Fe3Ir13 (Amm2) by DFT-r2SCAN -> formation energy -0.06 eV/atom
inverse Heusler Fe2CoSi (F-43m) by PBEsol+DMFT at 600 K with a fixed double counting -> magnetic ions' share of the states at the poorer edge of the gap by DMFT, taken as 0 if there is no gap or a wide band sets it 0.00 %
Mg3BiSb (P3m1) by DFT-r2SCAN (remark: the crystal is unstable) -> energy to give off solid Mg 0.49 eV per Mg atom
tetragonal Mg2CdZnS4 (I-42m, tetragonal) by r2SCAN+rVV10 -> bulk modulus 66 GPa
orthorhombic Mn5B6 (Cmmm, orthorhombic) by DFT-r2SCAN -> density 6.24 g/cm³, energy above competing phases 17 meV/atom, cohesive energy 5.26 eV/atom, states at Fermi level 0.29 per eV per atom
trigonal Ba2AlCr2F11 (P32, trigonal) by r2SCAN+DMFT at 600 K -> share of one kind of magnetic ion in the states at the poorer edge of the gap by DMFT 92 %, mean lasting moment of the Cr atoms by DMFT 3.93 μB
SrCaFe4O7 (Cc) by derived from the RPA on the spins' coupling (on r2SCAN+U's orbitals) -> lead of the best antiparallel order over parallel spins by the RPA 121 meV per magnetic atom
tetragonal Li2BeI4 (I-42m, tetragonal) by r2SCAN+rVV10 -> volume 32.9 Å³/atom
trigonal Ti6O (P-31m, trigonal) by DFT-r2SCAN -> shear modulus 69 GPa, Young's modulus 179 GPa
cubic BaF2 (Fm-3m, cubic) by AFQMC on cohesion (against r2SCAN) -> correction by AFQMC to the cohesive energy -0.09 eV per atom
Ruddlesden–Popper Sr3V2O7 (I4/mmm) by DFT-r2SCAN -> volume 12.4 Å³/atom
orthorhombic BiF3 by DFT-HSE06 (remark: relaxed again to a c axis 6% longer than its try's) -> bulk modulus in HSE06 33 GPa, shear modulus in HSE06 29 GPa, Young's modulus in HSE06 68 GPa
monoclinic FeV2S4 (C2/m, monoclinic) by DFT-r2SCAN -> formation energy -1.03 eV/atom
V2CAs MAX phase by DFT-r2SCAN -> bulk modulus 216 GPa
orthorhombic CdVO3 (Pnma, orthorhombic), start: r²SCAN by spin-polarised G0W0@r2SCAN -> margin from the conduction edge up to the lowest empty d level by G0W0 from r2SCAN 0.08 eV
tetragonal GdNi2P2(103) surface (I4/mmm, tetragonal) by DFT-r2SCAN -> surface energy 1.07 J/m2
orthorhombic Y3ZnN (Pnma, orthorhombic) by DFT-r2SCAN -> formation energy -0.98 eV/atom
SrAu3Ge (P4/nmm) by ab initio molecular dynamics (r2SCAN, at a learned potential's melting point) -> volume of the crystal at the calculated melting point, by ab initio dynamics 23.62 Å³ per atom
Zn2Sn2Sb3N (C2), (001) surface by DFT-r2SCAN -> ionization potential 4.56 eV
orthorhombic ThFe3Al2 (Cmmm, orthorhombic) by DFT-r2SCAN -> largest atomic moment 2.63 μB, magnetisation 0.84 T, size of the spin polarisation at Fermi level 25 %, lead of parallel spins over the best other order 47 meV per magnetic atom
Sc6Ni2Ru (I4/mcm) by DFT-r2SCAN (remark: the magnetic order is undecided) -> largest atomic moment 0.23 μB, magnetisation 0.00 T, size of the spin polarisation at Fermi level 0.00 %, lead of parallel spins over the best other order -3 meV per magnetic atom
LaZrTa3O11 (C2) by DFT-r2SCAN -> formation energy -3.40 eV/atom
monoclinic Ca2P2Se6 (P21/c, monoclinic) by DFT-HSE06 -> calculated band gap 3.19 eV
tetragonal LaFe9Si4(112) surface (I4/mcm, tetragonal) by DFT-r2SCAN -> surface energy 1.97 J/m2